La7Ni8ScO16(O2)8 (P1) / r2SCAN+U / V/N: 12.6 Å^3/atom